1. wurtzite aluminum nitride, aluminum-site osmium, charge +2, spin 1/2, about Cs symmetry, nucleus: N with 1 Os at 1.88 Å and 3 Al at 1.95 to 1.98 Å, 1.88 Å from the atom with the most spin, mean of 2 alike: HSE06 ¹⁴N Fermi contact hyperfine constant 0.28 MHz, ¹⁴N anisotropic hyperfine constant b (A∥ = a + 2b) 5.22 MHz, e²Qq/h (¹⁴N) 1.49 MHz, EFG asymmetry parameter η 0.71, atomic spin population (Voronoi partitioning) 0.086 electrons, local s-channel spin population (PAW-sphere projection) 0.001 electrons